Simulation summary

We ran HSE06 ΔSCF on r2SCAN geometries on a Zn atom (neighbours O at 1.94, 1.97 and 1.98 Å; H at 1.62 Å; nearest metal Ga at 2.91 Å; 1.62 Å from the defect) at interstitial H (charge -1; as H on metal; nearest metals Zn at 1.6 Å, Ga at 1.7 Å, Zn at 3.0 Å, Zn at 3.2 Å and Ga at 3.3 Å) in InGaZnO4 in the amorphous phase (remark: not checked against measurements; a learned potential made the glass; usually not the lowest form at this charge; without the cell's charged background, about 0.2 eV higher per unit of positive charge) and found that its Zn 2p binding energy relative to the average for zinc in the defect-free film is -0.03 eV.